First-principles data

compound; symmetry; case; method; result
Na4IrO4; I4/m; -; r2SCAN+rVV10; V/N 12.9 Å^3/atom
LiYAu2As2; P-3m1; treated as non-magnetic; r2SCAN meta-GGA; "calculated density 8.92 g cm⁻³; cohesive energy per atom 3.82 eV atom⁻¹; DOS at the Fermi level 0.064 per eV per atom"